First-principles data

r²SCAN run on BaY3Ru(10-10) (space group P6_3/mmc), 6.7 Å film finished: mean density of states in a window of roughly ±0.2 eV centred on E_F = 1.329 states/eV per atom